First-principles data

When SrZnSn (space group P63/mmc) is calculated with r²SCAN, the density ρ is 5.33 g/cm3, the formation energy with respect to competing phases is -48 meV atom⁻¹, the cohesive energy is 2.80 eV per atom and the N(EF) is 0.13 per eV per atom.
We ran r2SCAN+rVV10 on trigonal TaSCl (space group P31m) and found that its density ρ is 6.75 g/cm3 and its cohesive energy is 5.47 eV per atom.
We ran GGA-PBE on KAg2SbSe4 (space group I222) and found that its density ρ is 4.67 g/cm3, its formation energy with respect to competing phases is 21 meV atom⁻¹ and its cohesive energy is 2.76 eV per atom.
We ran r²SCAN on tetragonal Li₂SrSiS₄ (space group I4̄2m) and found that its density ρ is 2.61 g/cm3, its formation energy with respect to competing phases is -25 meV atom⁻¹ and its cohesive energy is 4.26 eV per atom. When it is measured, the density is 2.661 g/cm³ (tetragonal, X-ray density).